Simulation summary

crystal; space group; system; experiment; method; remark; result
Ga₂PSb; P4̄m2; +1.5% biaxial strain in the (001) plane; -; DFT-LDA; -; lowest optical phonon frequency at Γ (imaginary shown as negative) 70.30 cm⁻¹
AlBN₂; P6̄m2; at 2 GPa; -; PBE+D3(BJ); doubtful; lowest optical phonon frequency at Γ (imaginary shown as negative) -142.6 cm⁻¹
Au₂ClI; R3̄m; -; -; PET-OMat-S (machine-learned potential); -; lowest optical phonon frequency at Γ (imaginary shown as negative) -87.90 cm⁻¹
intermetallic ThAu₂Al₂; P4/nmm; -; -; DFT (PBEsol); -; lowest optical phonon frequency at Γ (imaginary shown as negative) 56.94 cm⁻¹
Ca3MnO4; P4/mmm; -; -; SevenNet-l3i5 (machine-learned potential); not the ground state; lowest optical phonon frequency at Γ (imaginary shown as negative) 79.06 cm⁻¹
cesium rubidium iodide Cs₂RbI₃; I4/mmm; +1.5% uniaxial strain along [001]; -; DFT (PBEsol); -; lowest optical phonon frequency at Γ (imaginary shown as negative) 20.48 cm⁻¹
Hg2SeTe; P-4m2; +3.6% shear strain between [110] and [001]; -; Stillinger-Weber (force field); -; lowest optical phonon frequency at Γ (imaginary shown as negative) 58.14 cm⁻¹
YSc2InN4; P2/m; -; -; MACE-MPA-0 (machine-learned potential); -; lowest optical phonon frequency at Γ (imaginary shown as negative) 112.7 cm⁻¹
tungsten sulfide WS₂; P6₃/mmc; +1% biaxial strain in the (0001) plane; unstrained WS2 (3R, R3m): electronic permittivity = 19 (in the basal plane, 298 K, derived from reflectance at 0.83 um); PBE+D3(BJ); -; "lowest optical phonon frequency at Γ (imaginary shown as negative) 28.49 cm⁻¹; average high-frequency dielectric constant 11.74"
MgZnSSe; P3m1; -; -; DFT (PBEsol); -; lowest optical phonon frequency at Γ (imaginary shown as negative) 58.80 cm⁻¹
SnSiO₄; P6₃; -; -; SevenNet-0 (machine-learned potential); -; lowest optical phonon frequency at Γ (imaginary shown as negative) -59.67 cm⁻¹
wurtzite ZnS; P63mc; -1.5% uniaxial strain along [1-100]; unstrained ZnS (phase not stated): electronic permittivity = 5, refractive index = 2.37 (mean index); DFT (PBE); -; "lowest optical phonon frequency at Γ (imaginary shown as negative) 67.80 cm⁻¹; average high-frequency dielectric constant 5.847; n∞ (orientational average) 2.418"
tin niobium germanide SnNb₃Ge₄; Pmm2; -; -; MACE-MPA-0 (machine-learned potential); -; lowest optical phonon frequency at Γ (imaginary shown as negative) -83.47 cm⁻¹
TlGaPAs; Pmm2; +1% uniaxial strain along [001]; -; DFT-LDA; -; lowest optical phonon frequency at Γ (imaginary shown as negative) 50.38 cm⁻¹
yttrium scandium indium nitride YSc₄InN₆; C2/m; -; -; DFT (PBEsol); -; lowest optical phonon frequency at Γ (imaginary shown as negative) 133.6 cm⁻¹
strontium titanium oxide SrTiO₃; P4mm; -; "SrTiO3 (Pm-3m): electronic permittivity = 6.2 (square of refractive index); SrTiO3 (cubic, Pm-3m): refractive index = 2.41 (298 K); SrTiO3 (phase not stated): size of the birefringence = 0.0024 (single crystal, fully 18O-substituted, approximate low-temperature maximum, under 1.40 kV/cm along [110], rotating analyzer)"; DFT-LDA; -; "lowest optical phonon frequency at Γ (imaginary shown as negative) 53.54 cm⁻¹; average high-frequency dielectric constant 6.386; n∞ (orientational average) 2.527; linear birefringence (e-ray index minus o-ray index) -0.001"
zirconium titanium nitride ZrTiN; Pmn2₁; -; -; PET-OMat-S (machine-learned potential); -; lowest optical phonon frequency at Γ (imaginary shown as negative) 91.36 cm⁻¹
NbNF; Cmmm; -; -; MACE-MPA-0 (machine-learned potential); -; lowest optical phonon frequency at Γ (imaginary shown as negative) -56.74 cm⁻¹
LiAlPtSn; F-43m; -; -; PET-MAD-S 1.6 (machine-learned potential); -; lowest optical phonon frequency at Γ (imaginary shown as negative) 111.1 cm⁻¹
tantalum tungsten carbide TaWC₂; P4/mmm; -1.2% biaxial strain in the (001) plane; -; DFT (PBEsol); -; lowest optical phonon frequency at Γ (imaginary shown as negative) 111.6 cm⁻¹
intermetallic CuSn₄; Ccce; -; -; DFT (PBEsol); -; lowest optical phonon frequency at Γ (imaginary shown as negative) 35.13 cm⁻¹
BaTiO3; Amm2; -; "refractive index = 2.395 (orthorhombic, at 589 nm, least principal value); BaTiO3 (P4mm): electronic permittivity = 5.76 (square of refractive index)"; DFT (PBE); -; "lowest optical phonon frequency at Γ (imaginary shown as negative) -49.61 cm⁻¹; average high-frequency dielectric constant 5.559; n∞ (orientational average) 2.358"
rock-salt NaBr; Fm-3m; +1.2% biaxial strain in the (001) plane; -; PET-OMat-S+D3(BJ) (machine-learned potential); -; lowest optical phonon frequency at Γ (imaginary shown as negative) 133.5 cm⁻¹
LiPSe2; Cm; -; -; PET-MAD-S 1.6 (machine-learned potential); -; lowest optical phonon frequency at Γ (imaginary shown as negative) -72.64 cm⁻¹
platinum selenide PtSe; P4₂/mmc; on the lattice of PtS; -; DFT (r2SCAN); -; lowest optical phonon frequency at Γ (imaginary shown as negative) 90.81 cm⁻¹
wurtzite CdS; P6₃mc; +2.25% shear strain between [0001] and [1-100]; -; CHGNet 0.3.0 (machine-learned potential); -; lowest optical phonon frequency at Γ (imaginary shown as negative) 37.64 cm⁻¹
Li₂BiAsO₆; R3; -; -; MACE-MPA-0 (machine-learned potential); -; lowest optical phonon frequency at Γ (imaginary shown as negative) 104.5 cm⁻¹
Y2AlN3; P-3m1; at 3 GPa; -; DFT (PBE); -; lowest optical phonon frequency at Γ (imaginary shown as negative) 123.6 cm⁻¹
titanium iridium nickel silicide Ti₄IrNi₃Si₄; Pm; -; -; MACE-MPA-0 (machine-learned potential); -; lowest optical phonon frequency at Γ (imaginary shown as negative) 104.0 cm⁻¹
In₄P₃As; Cm; -; -; GFN1-xTB (tight binding); -; lowest optical phonon frequency at Γ (imaginary shown as negative) 32.91 cm⁻¹
Mo2Ag2Cu; I4mm; -; -; EAM (force field); doubtful: it relaxed to a cell whose proportions differ from the given one's by over 8%; lowest optical phonon frequency at Γ (imaginary shown as negative) 72.08 cm⁻¹
lithium niobium oxide LiNbO₃; P4mm; +3.38% shear strain between [001] and [110]; -; DFT (PBEsol); -; lowest optical phonon frequency at Γ (imaginary shown as negative) 164.2 cm⁻¹